Ga₂ZnY (space group P4/nmm), cell parameters taken from YZnSn₂ / DFT (r2SCAN) / mean distance to the nearest neighbour 2.905 Å / mean distance from the Ga site to its 8 nearest neighbours 3.076 Å
ZnPd2In (space group Fm-3m) / rMS-RPBEl / calculated band gap 0.00 eV
MnTa₂Se₄ (space group C2/m), parallel (FM) spin order / DFT (r2SCAN) / density of states within about 0.4 eV of the Fermi level 0.293 states/eV per atom / spin polarisation near the Fermi level 15.37 % / largest spin moment on one atom 4.302 μB
NaO₂I (space group C2/c) / HSEsol / onset of strong absorption (10 per μm) 2.836 eV / reflectance at 589 nm 18.00 % / refractive index at 589 nm 2.472 / extinction coefficient at 589 nm 0.056 / refractive index at 193 nm 1.804 / extinction coefficient at 193 nm 0.970
InLa₆Se₈ (space group Fm3̄m) / hybrid DFT (HSE06) / energy of formation -1.99 eV/atom
ordered Li₂Si₀.₅Ge₀.₅S₃ (space group Cm), biaxially strained by +1.5% in the (001) plane / PET-MAD-S 1.6 (machine-learned potential) / energy relative to the unstrained cell 2.224 meV/atom / mean in-plane stress, positive in tension 1.146 GPa
γ-PdCl₂ / optPBE-vdW / shear modulus (Hill average) 9.45 GPa / Young's modulus (Hill average) 24.92 GPa / Poisson's ratio (Hill average) 0.318
LaMgSrBaTe₄ (space group P2/m) / MS0 / calculated band gap 0.00 eV
HgCu₂SiS₄ (space group I4̄2m) / DD-r2SCANH / calculated smallest direct gap 1.358 eV / median energy of the optical transitions 5.587 eV
In₄B₂Sb₃As₃ (space group P4̄m2) / DFT (LDA) / density of states within about 0.4 eV of the Fermi level 0.164 states/eV per atom
Ir₈Mg (space group I4/mmm) / MACE-MPA-0 (machine-learned potential) / volume 14.5 Å³/atom
Fe₂AsTe (space group P6₃/mmc) / MACE-MPA-0 (machine-learned potential) (remark: without LO-TO splitting) / top optical phonon 194 cm-1